According to r2SCAN ΔSCF on r2SCAN+rVV10 geometries, a Hf atom (in Cl3HHfLaO2; bonded to O and 3 Cl, and to O of the surface) of the adsorbed product of the step La-O-H* + HfCl4 → La-O-HfCl3* + HCl (earlier: LaCp3 binds at O-H and loses Cp as CpH, then H2O replaces the grafted group's Cp with OH, releasing CpH (twice)) on α-cristobalite SiO2(101) surface with 4.9 single silanol groups per nm² (at a coverage of 0.61/nm²) (remark: not checked against measurements; the product may have lower forms; less sure, as electrons probably drifted into a level that the hole pulls down; less sure for a transition metal in a compound) has a shift in Hf 4f7/2 core ionisation energy relative to hafnium attached to 4 Cl in HfCl4 gas of -1.82 eV and a final-state component ΔE_final of the Hf 4f7/2 shift from Hf bonded to 4 Cl in HfCl4 gas of -0.59 eV.